Q: What does harmonic transition-state theory on rev-vdW-DF2 give for RuOF4* → RuF4* + O* on Ru(0001) precovered with 23.6 B/nm² (supercell area of 1.02 nm²) (remark: this method missed its lab check on clean surfaces' barriers; it may split as it lands; the layer has a lower arrangement that the search missed; the surface itself rearranges; the layer rearranges into a higher form than its reference, and a lower one may exist; the search may have missed a lower arrangement of the layer; may be too fast, as any rise to the separated fragments isn't counted; further bonds break past the saddle)?
A: The 200 °C forward rate constant, log10(k/s⁻¹) is 9.9, the 300 °C forward rate constant, log10(k/s⁻¹) is 10.3 and the 400 °C forward rate constant, log10(k/s⁻¹) is 10.7.

Task: estimate the harmonic transition-state theory on optB88-vdW//rev-vdW-DF2 result for the reaction Co(CH2CHCH2)(CO)3* → Co(CO)3* + CH2CHCH2* on Co/Si-terminated CoSi(100) precovered with 14.1 Si per nm² (1.56 nm² cell) (remark: the same calculation in rev-vdW-DF2 missed its lab check on clean surfaces' barriers; the surface itself rearranges; the barrier may be far too high, as the path may not begin at the reactant's lowest pose; DFT didn't follow the whole path; may be too fast, as any rise to the separated fragments isn't counted).
Answer: 200 °C forward rate constant, log10(k/s⁻¹) 3.0, 300 °C forward rate constant, log10(k/s⁻¹) 5.0 and 400 °C forward rate constant, log10(k/s⁻¹) 6.4